At the DFT (r2SCAN) level, LaMgGaGe2 in P3m1 shows a Ga 4p orbital occupancy per atom of 2.0, a normalized first moment of the occupied Ga 4p projected density of states about EF of -3.93 eV, a Ge 4s orbital occupancy per atom of 1.4, a normalized first moment of the occupied Ge 4s projected density of states about EF of -8.57 eV, a Ge 4p orbital occupancy per atom of 3.3 and a normalized first moment of the occupied Ge 4p projected density of states about EF of -2.38 eV.
At the DFT (r2SCAN) level, ScNiAl5 in P4/mmm shows a Sc 3d orbital occupancy per atom of 2.2, a normalized first moment of the occupied Sc 3d projected density of states about EF of -2.32 eV, a Ni 3d orbital occupancy per atom of 8.9, a normalized first moment of the occupied Ni 3d projected density of states about EF of -2.99 eV, an Al 3p orbital occupancy per atom of 2.2 and a normalized first moment of the occupied Al 3p projected density of states about EF of -3.88 eV.
According to DFT (r2SCAN), ZnPt2Ni8 in C2/m has a Ni 3d orbital occupancy per atom of 8.8, a normalized first moment of the occupied Ni 3d projected density of states about EF of -2.08 eV, a Pt 5d orbital occupancy per atom of 9.0, a normalized first moment of the occupied Pt 5d projected density of states about EF of -3.99 eV, a Zn 3d orbital occupancy per atom of 10 and a normalized first moment of the occupied Zn 3d projected density of states about EF of -7.34 eV.
At the DFT (r2SCAN) level, Ga2Ni2La3 in Pbcm shows a Ga 4s orbital occupancy per atom of 1.2, a normalized first moment of the occupied Ga 4s projected density of states about EF of -6.34 eV, a Ga 4p orbital occupancy per atom of 2.3 and a normalized first moment of the occupied Ga 4p projected density of states about EF of -1.84 eV.